Simulation summary

Calculations on TiTaNb2Ru4 (space group No. 38) with MS2 (remark: doubtful: it includes the strain energy of another functional's geometry) yield an enthalpy of formation of -0.36 eV atom⁻¹. With PET-MAD-S 1.6+D3(BJ) (machine-learned potential), we obtain for InAlSb2 (space group P-4m2) (remark: without LO-TO splitting) a highest optical phonon frequency at Γ of 313 cm^-1. Calculations on otavite (CdCO3) (space group No. 167) (biaxial ε∥ = +1.5%, (10-10) plane) with HSE06@PBE yield a calculated band gap Eg of 4.48 eV. Calculations on BaSrO2 (space group No. 123) with MACE-MPA-0 (machine-learned potential) (remark: without LO-TO splitting) yield a highest optical phonon frequency at Γ of 261 cm^-1.